| Formula | Space group | Case | Theory | Remark | Result |
|---|---|---|---|---|---|
| Si in fcc Ir (at the Σ3 (112)[1-10] STGB) | - | substituting for Ir, 5.52 solute atoms per nm² | r2SCAN + Landauer transport | this method missed its lab check on pure metals' clean boundaries; may not be converged | specific resistance added to the clean boundary's 0.208 fΩ m²; specific resistance 0.783 fΩ m²; mean electron reflection probability 61.0 %; Landauer conductance per area 0.7796 ×10¹⁵ S/m² |
| adsorbed layer of P atoms on Rh(211) | - | 1.07 nm² cell | r2SCAN+rVV10//rev-vdW-DF2 | the slab's lower magnetic state isn't used | mean formation energy per adsorbate (13.1 per nm², against PH3(g) and H2(g)) -1.65 eV |
| gaseous BCl2(NHtBu)⁻ | - | doublet, anion of: (tert-butylamino)dichloroborane | ωB97X-D3(BJ) | the ion is at best metastable | highest Hirshfeld spin population on one Cl atom 0.12; Hirshfeld spin population on the tert-butylamido ligand 0.16 |
| the reaction Hacac* → acac* + H* on Ru/Si-terminated CsCl-type RuSi(110) | - | Hacac: acetylacetone (enol), acac: acetylacetonate | rev-vdW-DF2 | - | O-H distance in the transition state (breaking bond) 1.32 Å; magnitude of the transition state's imaginary frequency (rigid slab) 873 cm-1; net Bader charge on the adsorbate in the transition state -0.51 e; zero-point correction to the forward barrier -0.21 eV |
| alpha-alumina | R-3c | hydrogen at an interstitial site paired with fluorine incorporated on the oxygen sublattice (H_i–F_O), charge -2, C1 symmetry, local vibrational mode: the highest of 3, an asymmetric Al-H-Al stretch | PBEsol at r2SCAN's lattice | rough, as the stretch pulls hard on its neighbours | harmonic wavenumber (80-site cell, one k-point) 2364 cm-1 |
| zinc sulfide | F-43m | Frank partial bounding an extrinsic stacking fault, Burgers vector 1/3⟨111⟩, line along ⟨110⟩, fault plane (111), lowest core structure found, dipole array with cores 19 Å apart | HSE06 on r2SCAN geometries | this method missed its lab check | highest filled level above the bulk valence band (over both cores, with a bulk gap of 3.38 eV) 1.00 eV; lowest empty level above the bulk valence band (over both cores, with a bulk gap of 3.38 eV) 3.14 eV |
| CN adlayer on the Ni-terminated δ-Ni2Si(100) surface (lattice parameters b < a < c) | - | 1.05 nm² cell | RPBE//rev-vdW-DF2 | not checked against measurements; the surface itself rearranges; at best metastable in rev-vdW-DF2 | mean formation energy per adsorbate (9.6 per nm², against CH4(g), NH3(g) and H2(g)) 3.49 eV |
| gas-phase reaction Si(CH3)3(OCH3) + Si(NH2)4 → Si(CH3)3(NH2) + Si(NH2)3(OCH3) | - | second reactant: a molecular model of an amino group; surface modeled: silicon nitride | transition-state theory with Eckart tunneling on r2SCAN-D4//ωB97X-D3(BJ) | not checked against measurements; part of the path wasn't followed, so the barrier may be higher | log10 of the rate constant in cm³ molecule⁻¹ s⁻¹ (100 °C, high-pressure limit) -28.7; log10 of the rate constant in cm³ molecule⁻¹ s⁻¹ (200 °C, high-pressure limit) -26.2; log10 of the rate constant in cm³ molecule⁻¹ s⁻¹ (300 °C, high-pressure limit) -24.5; log10 of the rate constant in cm³ molecule⁻¹ s⁻¹ (400 °C, high-pressure limit) -23.3 |
| amorphous-phase InGaZnO4 | - | O atom (bonded to 1 In and 2 Ga; 3.01 Å from the defect) at an O vacancy holding two H (charge +2; as one H on metal and a hydroxyl; the missing O was bonded to 3 In and 1 Zn; nearest metals In at 1.8 Å, Zn at 2.0 Å, In at 2.4 Å, In at 2.6 Å and Ga at 3.5 Å) | DFT (r2SCAN) | not checked against measurements; a learned potential made the glass; includes a lasting rearrangement of the glass; without the cell's charged background, about 0.2 eV higher per unit of positive charge; with the core hole its sign may differ | initial-state O 1s binding-energy shift (relative to its element's mean in the defect-free film) 0.16 eV; initial-state O 1s binding-energy shift (relative to the same atom without the defect) -0.01 eV |
| F interstitial in amorphous In-Ga-O (In:Ga = 2:1) | - | at a site where it rests at charge -1 as a fluoride ion, with F bonded to Ga at 2.05 Å, In at 2.17 Å, In at 2.59 Å, Fermi level at the conduction band minimum, against ½F2 | HSE06 (relaxed in HSE06) | a learned potential made the glass; not checked against measurements; one site in one model | formation energy (charge -1) -2.63 eV |
| (111)-stacked superlattice of perovskite-structured SrTiO3 and CaTiO3 | - | 1 and 3 cation planes in turn, stress-free, space group P21, pseudocubic axes a ≤ b ≤ c | DFT (LDA) | the same calculation in r2SCAN+rVV10 missed its lab check; functionals disagree on how polar it is; the cell is polar, so this may be a frozen ferroelectric's response; omits the quantum motion that keeps real SrTiO3 non-polar | soft-mode frequency along a 103 cm-1; soft-mode frequency along b 99 cm-1; soft-mode frequency along c 99 cm-1; soft-mode share of the ionic permittivity along a 0.52; soft-mode share of the ionic permittivity along b 0.18; soft-mode share of the ionic permittivity along c 0.18 |
| CHCCHCCCHCO(a) → CHCCHCCCH(a) + CO(a) on the ruthenium (10-11) surface | - | - | rev-vdW-DF2 | not checked against measurements | reaction energy (each species adsorbed separately) -0.37 eV |
| splitting of chemisorbed SiF3 into adsorbed SiF2 and a fluorine adatom on Si-terminated MoSi2(112) with the tetragonal structure | - | - | r2SCAN+rVV10//rev-vdW-DF2 | the same calculation in rev-vdW-DF2 missed its lab check | activation barrier from the adsorbed reactant 0.42 eV |
| ZrO2 (bulk) | P21/c | etch reaction ZrO2(s) + 4 Hhfac(g) → Zr(hfac)4(g) + 2 H2O(g) | RPBE//r2SCAN+rVV10 | only r2SCAN+rVV10 has a lab check's verdict | overall reaction energy per atom removed -0.15 eV |
| gaseous TiCl3(SMe)⁻ | - | doublet, anion of: trichloro(methanethiolato)titanium | ωB97X-D3(BJ) | - | Hirshfeld charge on the Ti atom 0.24 e; Hirshfeld charge on each Cl atom -0.31 e; Hirshfeld charge on the methanethiolato ligand -0.29 e; Hirshfeld spin population on the Ti atom 0.89; Hirshfeld spin population on each Cl atom 0.02; Hirshfeld spin population on the methanethiolato ligand 0.03 |
| clean TiN(100) surface | - | reaction Ru(PhEt)(Et-chd) → Ru(PhEt)* + Et-chd* (Ru(PhEt)(Et-chd) = (1-ethyl-1,4-cyclohexadiene)(ethylbenzene)ruthenium) at a full inhibitor layer of ethanol (bound by EtOH → C2H5O* + ½ H2; 6.7 per nm²), less one molecule per cell,, 1.78 nm² cell, gas at 10 Pa | transition-state theory on rev-vdW-DF2//r2SCAN+rVV10 | not checked against measurements; from a constrained structure, not a true saddle; its electronic state is in doubt; with estimated vibrations | log10 of the rate constant of the reaction from the adsorbed state in s⁻¹ (250 °C) -41.6 |
| β-silicon nitride | - | silicon self-interstitial (Si_i), in its lowest form at each charge | DFT (r2SCAN) | not checked against measurements | relaxation volume (charge +1, Fermi level at the valence band top) 4.6 Å³; relaxation volume (charge +1, Fermi level at the conduction band bottom) 6.9 Å³ |
| amorphous In-Ga-Zn-O (In:Ga:Zn = 5:1:6) | - | O atom (bonded to 1 In and 3 Zn at 1.92 to 2.47 Å), defect-free, quenched sample 3 | LAK on r2SCAN geometries | such values missed their lab check; a learned potential made the glass | quadrupole coupling C_Q of ¹⁷O 3.48 MHz |
| an isolated pair of neutral Na and Pd atoms | - | lowest electronic state found, spin-unrestricted | scalar-relativistic ωB97M-V | unlike r2SCAN's | net number of unpaired spins (0.6 Å apart) 3 |
| CuAu-I Ga0.5Al0.5As | - | molybdenum at an interstitial site (Mo_i), an ordered alloy, in the growth that favours it most, with chemical potentials relative to the elements of -0.13 eV for Mo | r2SCAN with HSE06 band edges | a lower state may be missing; an unsure finite-size correction; not checked against measurements | formation energy with Fermi level at valence band top (charge +3) 2.23 eV |
| the Σ83 (735)[11-2] symmetric tilt grain boundary in fluorite CoSi2 | - | - | LAK + Landauer transport | the same calculation in r2SCAN missed its lab check on pure metals' clean boundaries; may depend on the cell's size | specific resistance 1.69 fΩ m²; mean electron reflection probability 57.6 %; Landauer conductance per area 0.3415 ×10¹⁵ S/m² |
| SiHCl2 adsorbed on Si-terminated MnP-type RhSi(011) (axes b < a < c) | - | - | r2SCAN+rVV10//rev-vdW-DF2 | the same calculation in rev-vdW-DF2 missed its lab check; some starts fell apart, so it may be short-lived | formation energy (against HCl(g), SiH4(g) and H2(g)) -3.23 eV |
| wurtzite AlN:B with 16.7% cation substitution and B columns running along the c axis | - | stress-free, Al40B8N48 cell, uniform polarization reversal through the layered hexagonal structure | HSE06 on r2SCAN+rVV10 geometries | - | calculated band gap (at the transition state) 3.59 eV |
| the gas-phase addition VOCl3 + SiH4 → VH(SiH3O)Cl3 | - | - | PBE0-D3(BJ)//ωB97X-D3(BJ) | not checked against measurements | activation enthalpy at 298 K (from separated reactants, singlet path) 95.4 kJ/mol |